{"compound": "WAlB", "space_group": "Cmcm", "method": "DFT-r2SCAN", "TCR at 300 K [% per K]": 0.41, "electrical resistivity at 77 K [μΩ·cm]": 2.4, "electrical resistivity ρ at 300 K of a 8 nm wire oriented along the most favourable of the three axes [μΩ·cm]": 25, "current-weighted average electron MFP ⟨ℓ⟩ at 300 K [nm]": 13, "τ_Drude (300 K) [fs]": 20, "electronic thermal conductivity κ_e at 300 K estimated using the Wiedemann-Franz law [W/mK]": 37}
{"compound": "ZrNi2Al5", "space_group": "I4/mmm, tetragonal", "method": "DFT-r2SCAN", "TCR at 300 K [% per K]": 0.39, "electrical resistivity at 77 K [μΩ·cm]": 1.6, "electrical resistivity ρ at 300 K of a 8 nm wire oriented along the most favourable of the three axes [μΩ·cm]": 26, "current-weighted average electron MFP ⟨ℓ⟩ at 300 K [nm]": 14, "τ_Drude (300 K) [fs]": 20, "electronic thermal conductivity κ_e at 300 K estimated using the Wiedemann-Franz law [W/mK]": 52}
{"compound": "SrSn", "space_group": "Cmcm, orthorhombic", "method": "PBEsol+SOC", "TCR at 300 K [% per K]": 0.34, "electrical resistivity at 77 K [μΩ·cm]": 9.1, "current-weighted average electron MFP ⟨ℓ⟩ at 300 K [nm]": 8.2, "τ_Drude (300 K) [fs]": 15, "electronic thermal conductivity κ_e at 300 K estimated using the Wiedemann-Franz law [W/mK]": 16, "ħΩ_p [eV]": 2.8}
{"compound": "Heusler YAu2In", "method": "PBEsol+SOC", "TCR at 300 K [% per K]": 0.34, "electrical resistivity at 77 K [μΩ·cm]": 6.2, "electrical resistivity ρ at 300 K of a 8 nm wire oriented along the most favourable of the three axes [μΩ·cm]": 39, "current-weighted average electron MFP ⟨ℓ⟩ at 300 K [nm]": 4.8, "τ_Drude (300 K) [fs]": 5.0, "electronic thermal conductivity κ_e at 300 K estimated using the Wiedemann-Franz law [W/mK]": 28}
{"compound": "Sc3PtGa5", "space_group": "P-62m, hexagonal", "method": "PBEsol+SOC", "TCR at 300 K [% per K]": 0.37, "electrical resistivity at 77 K [μΩ·cm]": 3.6, "electrical resistivity ρ at 300 K of a 8 nm wire oriented along the most favourable of the three axes [μΩ·cm]": 39, "current-weighted average electron MFP ⟨ℓ⟩ at 300 K [nm]": 12, "τ_Drude (300 K) [fs]": 26, "electronic thermal conductivity κ_e at 300 K estimated using the Wiedemann-Franz law [W/mK]": 26}
{"compound": "PrPdIn", "space_group": "P-62m, hexagonal", "method": "DFT-r2SCAN", "TCR at 300 K [% per K]": 0.34, "electrical resistivity at 77 K [μΩ·cm]": 16, "electrical resistivity ρ at 300 K of a 8 nm wire oriented along the most favourable of the three axes [μΩ·cm]": 57, "current-weighted average electron MFP ⟨ℓ⟩ at 300 K [nm]": 3.0, "τ_Drude (300 K) [fs]": 5.3, "electronic thermal conductivity κ_e at 300 K estimated using the Wiedemann-Franz law [W/mK]": 9.7}
{"compound": "CaMgAu5", "space_group": "I-4m2, tetragonal", "method": "DFT-r2SCAN", "TCR at 300 K [% per K]": 0.34, "electrical resistivity at 77 K [μΩ·cm]": 3.7, "electrical resistivity ρ at 300 K of a 8 nm wire oriented along the most favourable of the three axes [μΩ·cm]": 33, "current-weighted average electron MFP ⟨ℓ⟩ at 300 K [nm]": 9.7, "τ_Drude (300 K) [fs]": 11, "electronic thermal conductivity κ_e at 300 K estimated using the Wiedemann-Franz law [W/mK]": 43}
{"compound": "YRu4Sn6", "space_group": "I-42m, tetragonal", "method": "DFT-r2SCAN", "TCR at 300 K [% per K]": 0.35, "electrical resistivity at 77 K [μΩ·cm]": 50, "electrical resistivity ρ at 300 K of a 8 nm wire oriented along the most favourable of the three axes [μΩ·cm]": 280, "current-weighted average electron MFP ⟨ℓ⟩ at 300 K [nm]": 1.6, "τ_Drude (300 K) [fs]": 7.6, "electronic thermal conductivity κ_e at 300 K estimated using the Wiedemann-Franz law [W/mK]": 2.7}
{"compound": "Sc3Ni2Ga", "space_group": "P4/mmm", "method": "DFT-r2SCAN", "TCR at 300 K [% per K]": 0.35, "electrical resistivity at 77 K [μΩ·cm]": 4.4, "electrical resistivity ρ at 300 K of a 8 nm wire oriented along the most favourable of the three axes [μΩ·cm]": 23, "current-weighted average electron MFP ⟨ℓ⟩ at 300 K [nm]": 4.9, "τ_Drude (300 K) [fs]": 8.8, "electronic thermal conductivity κ_e at 300 K estimated using the Wiedemann-Franz law [W/mK]": 32}
{"compound": "Ta2Te", "space_group": "P4/nmm, tetragonal", "method": "PBEsol+SOC", "TCR at 300 K [% per K]": 0.35, "electrical resistivity at 77 K [μΩ·cm]": 23, "electrical resistivity ρ at 300 K of a 8 nm wire oriented along the most favourable of the three axes [μΩ·cm]": 120, "current-weighted average electron MFP ⟨ℓ⟩ at 300 K [nm]": 2.5, "τ_Drude (300 K) [fs]": 6.6, "electronic thermal conductivity κ_e at 300 K estimated using the Wiedemann-Franz law [W/mK]": 6.1}
{"compound": "Nb3Al3C", "space_group": "Fd-3m, cubic", "method": "DFT-r2SCAN", "TCR at 300 K [% per K]": 0.39, "electrical resistivity at 77 K [μΩ·cm]": 9.4, "electrical resistivity ρ at 300 K of a 8 nm wire oriented along the most favourable of the three axes [μΩ·cm]": 98, "current-weighted average electron MFP ⟨ℓ⟩ at 300 K [nm]": 3.5, "τ_Drude (300 K) [fs]": 8.9, "electronic thermal conductivity κ_e at 300 K estimated using the Wiedemann-Franz law [W/mK]": 9.6}
{"compound": "Ga2Ti7O6", "space_group": "C2/m, monoclinic", "method": "DFT-r2SCAN", "TCR at 300 K [% per K]": 0.41, "electrical resistivity at 77 K [μΩ·cm]": 11, "electrical resistivity ρ at 300 K of a 8 nm wire oriented along the most favourable of the three axes [μΩ·cm]": 78, "current-weighted average electron MFP ⟨ℓ⟩ at 300 K [nm]": 3.2, "τ_Drude (300 K) [fs]": 12, "electronic thermal conductivity κ_e at 300 K estimated using the Wiedemann-Franz law [W/mK]": 6.8}
{"compound": "Sc2AsS", "space_group": "R-3m, rhombohedral", "method": "DFT-r2SCAN", "TCR at 300 K [% per K]": 0.38, "electrical resistivity at 77 K [μΩ·cm]": 2.0, "electrical resistivity ρ at 300 K of a 8 nm wire oriented along the most favourable of the three axes [μΩ·cm]": 37, "current-weighted average electron MFP ⟨ℓ⟩ at 300 K [nm]": 7.9, "τ_Drude (300 K) [fs]": 11, "electronic thermal conductivity κ_e at 300 K estimated using the Wiedemann-Franz law [W/mK]": 39}
{"compound": "ThCu2", "space_group": "P6/mmm, hexagonal", "method": "DFT-r2SCAN", "TCR at 300 K [% per K]": 0.34, "electrical resistivity at 77 K [μΩ·cm]": 5.2, "electrical resistivity ρ at 300 K of a 8 nm wire oriented along the most favourable of the three axes [μΩ·cm]": 32, "current-weighted average electron MFP ⟨ℓ⟩ at 300 K [nm]": 5.8, "τ_Drude (300 K) [fs]": 8.7, "electronic thermal conductivity κ_e at 300 K estimated using the Wiedemann-Franz law [W/mK]": 30}
{"compound": "TiW3", "space_group": "Fm-3m", "method": "DFT-r2SCAN", "TCR at 300 K [% per K]": 0.38, "electrical resistivity at 77 K [μΩ·cm]": 0.97, "electrical resistivity ρ at 300 K of a 8 nm wire oriented along the most favourable of the three axes [μΩ·cm]": 16, "current-weighted average electron MFP ⟨ℓ⟩ at 300 K [nm]": 9.4, "τ_Drude (300 K) [fs]": 12, "electronic thermal conductivity κ_e at 300 K estimated using the Wiedemann-Franz law [W/mK]": 97}
{"compound": "Hf2SnC MAX phase", "space_group": "P63/mmc", "method": "PBEsol+SOC", "TCR at 300 K [% per K]": 0.38, "electrical resistivity at 77 K [μΩ·cm]": 2.6, "electrical resistivity ρ at 300 K of a 8 nm wire oriented along the most favourable of the three axes [μΩ·cm]": 25, "current-weighted average electron MFP ⟨ℓ⟩ at 300 K [nm]": 9.8, "τ_Drude (300 K) [fs]": 13, "electronic thermal conductivity κ_e at 300 K estimated using the Wiedemann-Franz law [W/mK]": 45}
{"compound": "ZrTi4N6", "space_group": "Cmcm", "method": "DFT-PBEsol", "TCR at 300 K [% per K]": 0.45, "electrical resistivity at 77 K [μΩ·cm]": 5.6, "electrical resistivity ρ at 300 K of a 8 nm wire oriented along the most favourable of the three axes [μΩ·cm]": 59, "current-weighted average electron MFP ⟨ℓ⟩ at 300 K [nm]": 2.9, "τ_Drude (300 K) [fs]": 6.3, "electronic thermal conductivity κ_e at 300 K estimated using the Wiedemann-Franz law [W/mK]": 9.9}
{"compound": "hexagonal Laves phase CeOs2", "method": "PBEsol+SOC", "TCR at 300 K [% per K]": 0.34, "electrical resistivity at 77 K [μΩ·cm]": 22, "electrical resistivity ρ at 300 K of a 8 nm wire oriented along the most favourable of the three axes [μΩ·cm]": 77, "current-weighted average electron MFP ⟨ℓ⟩ at 300 K [nm]": 1.6, "τ_Drude (300 K) [fs]": 6.7, "electronic thermal conductivity κ_e at 300 K estimated using the Wiedemann-Franz law [W/mK]": 6.9}
{"compound": "Zr8RhPd3", "space_group": "P4/mmm, tetragonal", "method": "DFT-r2SCAN", "TCR at 300 K [% per K]": 0.35, "electrical resistivity at 77 K [μΩ·cm]": 6.2, "electrical resistivity ρ at 300 K of a 8 nm wire oriented along the most favourable of the three axes [μΩ·cm]": 40, "current-weighted average electron MFP ⟨ℓ⟩ at 300 K [nm]": 5.3, "τ_Drude (300 K) [fs]": 9.4, "electronic thermal conductivity κ_e at 300 K estimated using the Wiedemann-Franz law [W/mK]": 22}
{"compound": "TmCuAs2", "space_group": "P4/nmm, tetragonal", "method": "DFT-r2SCAN", "TCR at 300 K [% per K]": 0.35, "electrical resistivity at 77 K [μΩ·cm]": 4.8, "electrical resistivity ρ at 300 K of a 8 nm wire oriented along the most favourable of the three axes [μΩ·cm]": 36, "current-weighted average electron MFP ⟨ℓ⟩ at 300 K [nm]": 11, "τ_Drude (300 K) [fs]": 6.6, "electronic thermal conductivity κ_e at 300 K estimated using the Wiedemann-Franz law [W/mK]": 29}
{"compound": "Ti2ZnC", "space_group": "P63/mmc", "method": "DFT-r2SCAN", "TCR at 300 K [% per K]": 0.38, "electrical resistivity at 77 K [μΩ·cm]": 4.9, "electrical resistivity ρ at 300 K of a 8 nm wire oriented along the most favourable of the three axes [μΩ·cm]": 28, "current-weighted average electron MFP ⟨ℓ⟩ at 300 K [nm]": 5.0, "τ_Drude (300 K) [fs]": 9.6, "electronic thermal conductivity κ_e at 300 K estimated using the Wiedemann-Franz law [W/mK]": 26}
{"compound": "Zr3O", "space_group": "R32, rhombohedral", "method": "DFT-r2SCAN", "TCR at 300 K [% per K]": 0.37, "electrical resistivity at 77 K [μΩ·cm]": 15, "current-weighted average electron MFP ⟨ℓ⟩ at 300 K [nm]": 4.6, "τ_Drude (300 K) [fs]": 17, "electronic thermal conductivity κ_e at 300 K estimated using the Wiedemann-Franz law [W/mK]": 7.2, "ħΩ_p [eV]": 1.7}
{"compound": "HfGe2", "space_group": "Cmcm", "method": "PBEsol+SOC", "TCR at 300 K [% per K]": 0.36, "electrical resistivity at 77 K [μΩ·cm]": 4.8, "electrical resistivity ρ at 300 K of a 8 nm wire oriented along the most favourable of the three axes [μΩ·cm]": 48, "current-weighted average electron MFP ⟨ℓ⟩ at 300 K [nm]": 8.8, "τ_Drude (300 K) [fs]": 14, "electronic thermal conductivity κ_e at 300 K estimated using the Wiedemann-Franz law [W/mK]": 24}
{"compound": "D019 WIr3", "method": "PBEsol+SOC", "TCR at 300 K [% per K]": 0.36, "electrical resistivity at 77 K [μΩ·cm]": 2.9, "electrical resistivity ρ at 300 K of a 8 nm wire oriented along the most favourable of the three axes [μΩ·cm]": 25, "current-weighted average electron MFP ⟨ℓ⟩ at 300 K [nm]": 6.2, "τ_Drude (300 K) [fs]": 12, "electronic thermal conductivity κ_e at 300 K estimated using the Wiedemann-Franz law [W/mK]": 36}
{"compound": "Sc3SnC", "space_group": "Pm-3m", "method": "PBEsol+SOC", "TCR at 300 K [% per K]": 0.41, "electrical resistivity at 77 K [μΩ·cm]": 2.1, "electrical resistivity ρ at 300 K of a 8 nm wire oriented along the most favourable of the three axes [μΩ·cm]": 55, "current-weighted average electron MFP ⟨ℓ⟩ at 300 K [nm]": 8.6, "τ_Drude (300 K) [fs]": 24, "electronic thermal conductivity κ_e at 300 K estimated using the Wiedemann-Franz law [W/mK]": 32}
{"compound": "Mg2Ni3Ga", "space_group": "R-3m, rhombohedral", "method": "DFT-r2SCAN", "TCR at 300 K [% per K]": 0.37, "electrical resistivity at 77 K [μΩ·cm]": 1.4, "electrical resistivity ρ at 300 K of a 8 nm wire oriented along the most favourable of the three axes [μΩ·cm]": 19, "current-weighted average electron MFP ⟨ℓ⟩ at 300 K [nm]": 15, "τ_Drude (300 K) [fs]": 29, "electronic thermal conductivity κ_e at 300 K estimated using the Wiedemann-Franz law [W/mK]": 65}
{"compound": "Hf3Ge2", "space_group": "P4/mbm, tetragonal", "method": "PBEsol+SOC", "TCR at 300 K [% per K]": 0.35, "electrical resistivity at 77 K [μΩ·cm]": 7.2, "electrical resistivity ρ at 300 K of a 8 nm wire oriented along the most favourable of the three axes [μΩ·cm]": 45, "current-weighted average electron MFP ⟨ℓ⟩ at 300 K [nm]": 3.9, "τ_Drude (300 K) [fs]": 10, "electronic thermal conductivity κ_e at 300 K estimated using the Wiedemann-Franz law [W/mK]": 18}
{"compound": "Sr2Pd2In", "space_group": "C2/c", "method": "DFT-r2SCAN", "TCR at 300 K [% per K]": 0.34, "electrical resistivity at 77 K [μΩ·cm]": 5.6, "electrical resistivity ρ at 300 K of a 8 nm wire oriented along the most favourable of the three axes [μΩ·cm]": 50, "current-weighted average electron MFP ⟨ℓ⟩ at 300 K [nm]": 15, "τ_Drude (300 K) [fs]": 27, "electronic thermal conductivity κ_e at 300 K estimated using the Wiedemann-Franz law [W/mK]": 27}
{"compound": "SrAu3In3", "space_group": "Pmmn, orthorhombic", "method": "DFT-r2SCAN", "TCR at 300 K [% per K]": 0.34, "electrical resistivity at 77 K [μΩ·cm]": 4.9, "electrical resistivity ρ at 300 K of a 8 nm wire oriented along the most favourable of the three axes [μΩ·cm]": 33, "current-weighted average electron MFP ⟨ℓ⟩ at 300 K [nm]": 8.6, "τ_Drude (300 K) [fs]": 9.6, "electronic thermal conductivity κ_e at 300 K estimated using the Wiedemann-Franz law [W/mK]": 33}
{"compound": "SrPd2Al", "space_group": "Pmmn", "method": "DFT-r2SCAN", "TCR at 300 K [% per K]": 0.36, "electrical resistivity at 77 K [μΩ·cm]": 1.9, "electrical resistivity ρ at 300 K of a 8 nm wire oriented along the most favourable of the three axes [μΩ·cm]": 19, "current-weighted average electron MFP ⟨ℓ⟩ at 300 K [nm]": 16, "τ_Drude (300 K) [fs]": 21, "electronic thermal conductivity κ_e at 300 K estimated using the Wiedemann-Franz law [W/mK]": 67}
{"compound": "Sc3Ru2Pd", "space_group": "P4/mmm, tetragonal", "method": "DFT-r2SCAN", "TCR at 300 K [% per K]": 0.37, "electrical resistivity at 77 K [μΩ·cm]": 1.0, "electrical resistivity ρ at 300 K of a 8 nm wire oriented along the most favourable of the three axes [μΩ·cm]": 18, "current-weighted average electron MFP ⟨ℓ⟩ at 300 K [nm]": 21, "τ_Drude (300 K) [fs]": 28, "electronic thermal conductivity κ_e at 300 K estimated using the Wiedemann-Franz law [W/mK]": 97}
{"compound": "Sr2Au3ZnGe4", "space_group": "P-4m2, tetragonal", "method": "DFT-r2SCAN", "TCR at 300 K [% per K]": 0.35, "electrical resistivity at 77 K [μΩ·cm]": 6.4, "electrical resistivity ρ at 300 K of a 8 nm wire oriented along the most favourable of the three axes [μΩ·cm]": 41, "current-weighted average electron MFP ⟨ℓ⟩ at 300 K [nm]": 6.4, "τ_Drude (300 K) [fs]": 7.1, "electronic thermal conductivity κ_e at 300 K estimated using the Wiedemann-Franz law [W/mK]": 24}